DFT results

Within a calculation of effective masses (r2SCAN on HSE06's structure, without spin-orbit coupling), Th$_2$AsON in P3m1 is found to have an average effective mass of holes of 1.00 m₀, an electron effective mass for density of states calculations of 0.85 m₀, an effective electron mass m$_n$* in the direction of lowest mass of 0.91 m₀, a maximum directional electron effective mass of 0.92 m₀, a CB to CB+1 separation ΔE at the CBM k-point of 1.68 eV and a valence-band DOS effective mass of 2.26 m₀.
zinc-blende InP in F-43m was studied in a calculation of effective masses (r2SCAN on HSE06's structure, without spin-orbit coupling), where its average effective mass of holes equals 0.48 m₀, its electron effective mass for density of states calculations equals 0.08 m₀, its effective electron mass m$_n$* in the direction of lowest mass equals 0.08 m₀, its maximum directional electron effective mass equals 0.08 m₀, its CB to CB+1 separation ΔE at the CBM k-point equals 3.38 eV and its valence-band DOS effective mass equals 1.48 m₀. When it is measured, the hole mass is 0.56 m_e (300 K) and the electron mass is 0.08 m_e (zincblende, 298 K).
Within r2SCAN+D4, averaged at 300 K, α-zirconium nitride iodide in Pmmn is found to have an average effective mass of holes of 0.47 m₀.
Cu$_3$VTe$_3$Se in R3m was studied in r2SCAN, averaged at 300 K, where its average effective mass of holes equals 0.483 m₀.